DFT results

r²SCAN with HSE06 band edges run on Tl3BS3 (space group P21/m, #11), vacant thallium site, site 2e at 0.17 0.25 0.02 (remark: further charges may be stable) finished: number of unpaired spins in charge state 0 = 1, number of unpaired spins in charge state -1 = 0.00
r²SCAN with HSE06 band edges run on double perovskite Ba2CaTeO6, vacant oxygen site (remark: further charges may be stable) finished: number of unpaired spins in charge state +2 = 0.00, number of unpaired spins in charge state +1 = 1, number of unpaired spins in charge state 0 = 0.00
r²SCAN with HSE06 band edges run on AgBiCr2O8 (space group I-4), O vacancy, site 8g at 0.12 0.24 0.42 (remark: further charges may be stable; By its imaginary polar vibration the perfect crystal would distort at 0 K, and these numbers are for the undistorted form) finished: number of unpaired spins in charge state +2 = 0.00, number of unpaired spins in charge state +1 = 1
r²SCAN with HSE06 band edges run on ordered In0.5Al0.5N (space group Pmc21, #26), magnesium at the indium position (remark: further charges may be stable) finished: number of unpaired spins in charge state 0 = 1, number of unpaired spins in charge state -1 = 0.00
r²SCAN with HSE06 band edges run on bixbyite Y2O3, boron at the yttrium position, site 8a at 0 0 0 (remark: further charges may be stable) finished: number of unpaired spins in charge state +4 = 0.00, number of unpaired spins in charge state +1 = 1, number of unpaired spins in charge state 0 = 0.00
r²SCAN with HSE06 band edges run on brannerite-type MgV2O6 (space group C2/m), Mg on V's site finished: number of unpaired spins in charge state +3 = 0.00, number of unpaired spins in charge state +2 = 1, number of unpaired spins in charge state +1 = 0.00, number of unpaired spins in charge state 0 = 1, number of unpaired spins in charge state -1 = 0.00, number of unpaired spins in charge state -2 = 1
r²SCAN+rVV10 with HSE06 band edges run on chalcopyrite In0.5Al0.5As (space group I-42d, #122), arsenic-on-aluminum antisite finished: number of unpaired spins in charge state +2 = 0.00, number of unpaired spins in charge state +1 = 1, number of unpaired spins in charge state 0 = 0.00
r²SCAN with HSE06 band edges run on KPt2S3 (space group R-3m, #166), vacant sulfur site finished: number of unpaired spins in charge state +2 = 0.00, number of unpaired spins in charge state +1 = 1, number of unpaired spins in charge state 0 = 0.00, number of unpaired spins in charge state -1 = 1
r²SCAN with HSE06 band edges run on delafossite AgRhO2 (space group R-3m), Rh on Ag's site (remark: further charges may be stable) finished: number of unpaired spins in charge state -1 = 1
r²SCAN with HSE06 band edges run on monoclinic LaTaO4, lanthanum-on-tantalum antisite (remark: further charges may be stable) finished: number of unpaired spins in charge state 0 = 0.00, number of unpaired spins in charge state -1 = 1, number of unpaired spins in charge state -2 = 0.00
r²SCAN with HSE06 band edges run on BaHfN2 (space group P4/nmm, #129), barium-on-hafnium antisite finished: number of unpaired spins in charge state -1 = 1, number of unpaired spins in charge state -2 = 0.00
r²SCAN with HSE06 band edges run on CdGa4P4S (space group R3m), Ga vacancy, site 3a at 0 0 0.59 (remark: further charges may be stable) finished: number of unpaired spins in charge state +1 = 0.00, number of unpaired spins in charge state 0 = 1, number of unpaired spins in charge state -1 = 2, number of unpaired spins in charge state -2 = 1, number of unpaired spins in charge state -3 = 0.00